DFT results

transition state for diffusion of F into the Si/Ti-terminated C54-TiSi2(131) surface, axes a < b < c, the most weakly bound atom of an adsorbed layer of 9.5 F atoms/nm² (7 per cell), with the others left on the surface, between its most stable site up to 2.15 Å deep and that 2.15 to 4.3 Å deep by rev-vdW-DF2 (remark: rough, as the saddle is mainly a motion of other atoms; the saddle leads to a state with a displaced host atom) → vibrational frequency of F in the fixed host (lower of two modes across the path) 276 cm⁻¹, vibrational frequency of F in the fixed host (higher of two modes across the path) 284 cm⁻¹
an extra F atom in amorphous Ta50N32O18, in one cell, at the most stable site, with nearby atoms Ta 2.13, Ta 2.14, N 2.46 Å away by DFT-r2SCAN (remark: a learned potential made the glass) → vibrational frequency of F in the fixed host (lowest of three modes) 215 cm⁻¹, vibrational frequency of F in the fixed host (middle of three modes) 292 cm⁻¹, vibrational frequency of F in the fixed host (highest of three modes) 432 cm⁻¹
interstitial fluorine just below the Si/Ti-terminated (0001) surface of Ti5Si3, the most weakly bound atom of an adsorbed layer of 10.4 F atoms/nm² (5 per cell), with the others left on the surface, most stable site 2.15 to 4.3 Å deep by rev-vdW-DF2 → vibrational frequency of F in the fixed host (lowest of three modes) 263 cm⁻¹, vibrational frequency of F in the fixed host (middle of three modes) 264 cm⁻¹, vibrational frequency of F in the fixed host (highest of three modes) 273 cm⁻¹